Calculated properties

Task: estimate the LDA result for the (111) surface plane of L12 PtNi₃ (6.2 Å thick).
Answer: computed band gap 0.00 eV

Task: estimate the B3LYP result for the (110) surface plane of zircon-type CaCrO₄ (10.4 Å thick) (remark: doubtful).
Answer: computed band gap 3.86 eV

Q: What does PBE give for a free-standing 2D crystal of ordered W₀.₅Mo₀.₅O₃ (#26) (layer number N = 1)?
A: The computed band gap is 0.99 eV.

Q: What does PBEsol give for the (010) surface plane of lead zinc sulfide (PbZnS₂) (#8) (7.5 Å thick) (remark: doubtful: the cells may differ in a second way, such as a distortion that only some of them made, so their differences needn't come from the stated change)?
A: The computed band gap is 2.00 eV.